Calculated properties

Compound  Symmetry  System  Theory  Remark  Result
monoclinic MgCdZn4O6  Cm  -  GGA-PBEsol  -  CBM effective mass 0.13 m_0
trigonal ordered MgBr1.5I0.5  P3m1  under 3 GPa pressure  PET-OMat-S+D3(BJ) (machine-learned potential)  -  V/N 25.3 Å³/atom
monoclinic ScBN2  Cm  (001) biaxial strain, ε = -2%  GGA-PBE  -  V/N 9.5 Å³/atom
tetragonal Ti2CO2  I-4m2  +3% [100] uniaxial strain  PET-MAD-S 1.6 (machine-learned potential)  -  V/N 12.7 Å³/atom
Cu3NbTe2S2  Cmm2  -  GGA-PBEsol  -  V/N 22.5 Å³/atom
monoclinic YSc5GaN7  Cm  +2.4% (001) biaxial strain, out-of-plane dimension fixed  GGA-PBEsol  -  mean in-plane stress σ∥ (positive = tensile) 10.47 GPa
SnSeS  -  atomically thin sheet  HSE06@PBE  -  calculated lowest direct band-gap energy E_dir 2.086 eV
rhombohedral InGa2AlSe6  R3  (0001) biaxial strain, ε = +2.4%  GGA-PBEsol  -  E_strained − E_unstrained 10.87 meV atom⁻¹; mean in-plane stress σ∥ (positive = tensile) 3.244 GPa
InScN2  R3m  -  GGA-PBE  -  CBM effective mass 0.19 m_0
tetragonal CaSrNb2O6  P4/mmm  -  MACE-MPA-0 (machine-learned potential)  -  Hill-averaged shear modulus GH 68.23 GPa; Young's modulus (Voigt–Reuss–Hill average) 181.9 GPa; second-order elastic constant C11 353.9 GPa; second-order elastic constant C12 97.75 GPa; second-order elastic constant C13 93.85 GPa; second-order elastic constant C33 354.7 GPa
Cs2HgBr4  P21  -  LDA  doubtful: it includes the strain energy of another functional's geometry  formation energy from the elements -1.52 eV per atom
trigonal HfSSe  P3m1  (0001) biaxial strain, ε = +0.5%  vdW-DF  without LO-TO splitting  highest phonon wavenumber at q = 0 (without LO–TO splitting) 287 cm⁻¹
rhombohedral MnAg  R-3m  keeping the MnCu lattice  GGA-PBEsol  -  calculated band gap 0.00 eV
orthorhombic Pb2HfSnO6  Pmm2  -  GGA-PBE  -  ρ 9.321 g/cc; average distance from each atom to its closest neighbor 2.153 angstrom; lattice parameter a 4.148 angstrom; cell parameter along the b axis 8.244 angstrom; c-axis lattice parameter 4.208 angstrom; ⟨d⟩ from the Hf site to its 5 NNs 2.068 angstrom
Zn4CI4  I4/mmm  -  LDA  -  V/N 21.2 Å³/atom
monoclinic Ga4PAs2Sb  Pm  (001) biaxial strain, ε = -2.4%  GGA-PBE  -  lattice parameter a 5.659 angstrom; cell parameter along the b axis 4.003 angstrom; c-axis lattice parameter 8.330 angstrom; ρ 5.117 g/cc; average distance from each atom to its closest neighbor 2.444 angstrom; smallest first-neighbour distance of arsenic 2.452 angstrom